{"compound": "Na2Mn(SO4)2·2H2O", "space_group": "P21/c", "method": "r2SCAN+U", "minimum H–O interatomic distance [Å]": 0.98, "minimum S–O interatomic distance [Å]": 1.46, "minimum Mn–O interatomic distance [Å]": 2.14, "minimum Na–O interatomic distance [Å]": 2.34}
{"compound": "orthorhombic C₂H₆Br₃InSe", "space_group": "Pnma", "method": "r2SCAN+rVV10", "minimum C–H interatomic distance [Å]": 1.09, "minimum C–Se interatomic distance [Å]": 1.95, "minimum In–Br interatomic distance [Å]": 2.51}
{"compound": "LaCoAg", "space_group": "C2/m", "method": "r2SCAN", "shortest Co–Co bond length [Å]": 2.26, "minimum Co–Ag interatomic distance [Å]": 2.64, "minimum La–Co interatomic distance [Å]": 2.67}
{"compound": "triclinic Nd₃CBr₅", "space_group": "P1̄", "method": "r2SCAN+rVV10", "shortest C–C bond length [Å]": 1.40, "minimum Nd–C interatomic distance [Å]": 2.30, "minimum Nd–Br interatomic distance [Å]": 2.87}
{"compound": "Sr2Au6AlSi", "space_group": "R-3m", "method": "r2SCAN", "minimum Au–Si interatomic distance [Å]": 2.43, "minimum Au–Al interatomic distance [Å]": 2.53, "minimum Sr–Au interatomic distance [Å]": 3.46}
{"compound": "hexagonal SnPt₂La", "space_group": "P6₃/mmc", "method": "r2SCAN", "minimum Pt–Sn interatomic distance [Å]": 2.76, "minimum La–Pt interatomic distance [Å]": 3.14}
{"compound": "hexagonal CrSeS", "space_group": "P6̄m2", "method": "r2SCAN+rVV10", "minimum Cr–S interatomic distance [Å]": 2.34, "minimum Cr–Se interatomic distance [Å]": 2.44}
{"compound": "monoclinic C₆H₁₆MgO₈", "space_group": "P2₁/c", "method": "r2SCAN+rVV10", "minimum H–O interatomic distance [Å]": 0.97, "minimum H–C interatomic distance [Å]": 1.09, "minimum C–O interatomic distance [Å]": 1.26, "minimum Mg–O interatomic distance [Å]": 2.06}